A neutral Zn vacancy defect in LaScZn4 (F-43m) (24-atom cell, from the pure elements) was studied in HSE06 (remark: doubtful: it includes the strain energy of another functional's geometry), where its ΔE_f equals 1.40 eV.

The (10-10) surface plane of MgSc2SnO6 (P-3m1) (11.6 Å film) was studied in LDA (remark: doubtful: it includes the strain energy of another functional's geometry), where its E_surf equals 1.01 J/m^2.